According to ωB97M-V/SMD//B3LYP-D4, the second TS in the aqueous Ta-O bond-breaking reaction between HF and the TaO(OH)2-OTaO(OH)2 cluster model of Ta2O5 (1 further explicit water, etchant at 1 mol/L, a path on which the metal first binds the new group; at this point: Ta-O breaks) has a Ta-O Wiberg bond order (bond to the leaving group) of 0.05, an IAO-derived charge of the tantalum center of 2.10 e and an IAO charge on the leaving O of -0.80 e.